At the r2SCAN meta-GGA level, KNdN$_{4}$H$_{8}$ in C2/c shows a formation energy from the elements of -0.6 eV per atom.

At the r2SCAN meta-GGA level, AlPtLaO$_{6}$ in P312 shows a formation energy from the elements of -2.1 eV per atom.